Crystal & Symmetry & System & Theory & Result & experiment \\
\hline
Cu₂FeSnSe₄ (CFTSe) & I4̄2m & - & GGA-PBE & density 5.45 g/cm3; decomposition energy (negative if stable) 49 meV/atom; cohesive energy 3.45 eV per atom; electronic DOS g(E_F) 0.21 per eV per atom & density 5.59 g/cm³ (tetragonal, X-ray density) \\
beta-gadolinium dihydride & - & - & GGA-PBE & density 7.11 g/cm3; decomposition energy (negative if stable) -20 meV/atom; cohesive energy 3.41 eV per atom; electronic DOS g(E_F) 0.32 per eV per atom & density 7.08 g/cm³ \\
Sr2GaTaO6 & C2/m & - & r2SCAN+rVV10 & density 7.13 g/cm3; decomposition energy (negative if stable) -52 meV/atom; cohesive energy 6.36 eV per atom & - \\
half-Heusler MnCoTe & - & - & r²SCAN & density 8.03 g/cm3; cohesive energy 3.56 eV per atom; electronic DOS g(E_F) 0.415 per eV per atom & - \\
Pa₂SrO₆ & Cmmm & - & r²SCAN & density 8.80 g/cm3; decomposition energy (negative if stable) 36 meV/atom; cohesive energy 7.32 eV per atom & - \\
KBS2 & C2/c & - & r²SCAN & density 2.13 g/cm3; decomposition energy (negative if stable) 64 meV/atom; cohesive energy 4.19 eV per atom & - \\
AgI (silver iodide) & P6₃/mmc & - & r2SCAN+D4 & density 5.59 g/cm3; decomposition energy (negative if stable) 117 meV/atom & AgI (phase not stated): density 5.67 g/cm³ (298 K) \\
Pt₂Lu₂La & Pnma & - & GGA-PBEsol & density 11.80 g/cm3; electronic DOS g(E_F) 0.75 per eV per atom & - \\
Ni9O10 & C2/m & - & r2SCAN+U & density 6.39 g/cm3; electronic DOS g(E_F) 0.23 per eV per atom & - \\
ordered Mg₀.₅Cd₀.₅S & P2₁/c & - & r2SCAN+rVV10 & density 3.85 g/cm3; cohesive energy 3.44 eV per atom & - \\
Hg₅O₄I₂ & C2/m & - & r2SCAN+D4 & density 7.91 g/cm3; decomposition energy (negative if stable) 94 meV/atom & - \\
perovskite lutetium chromite & - & - & r²SCAN & density 8.62 g/cm3; decomposition energy (negative if stable) -32 meV/atom; cohesive energy 6.45 eV per atom & - \\
Fe₄ThLuP₄ & P4/mmm & - & r²SCAN & density 8.84 g/cm3; decomposition energy (negative if stable) 48 meV/atom; cohesive energy 5.11 eV per atom; electronic DOS g(E_F) 0.40 per eV per atom & - \\
cubic potassium antimonide & Fm3̄m & - & r2SCAN+rVV10 & density 2.70 g/cm3; decomposition energy (negative if stable) -65 meV/atom; cohesive energy 1.94 eV per atom & density 2.59 g/cm³ (cubic, X-ray density) \\
Zr₂SiO₆ & C2/c & - & GGA-PBE & density 4.63 g/cm3; decomposition energy (negative if stable) 39 meV/atom; cohesive energy 7.14 eV per atom & - \\
Pd₅CaAs₃ & Cmcm & without spin polarization & r2SCAN+rVV10 & density 8.20 g/cm3; cohesive energy 4.31 eV per atom; electronic DOS g(E_F) 0.367 per eV per atom & - \\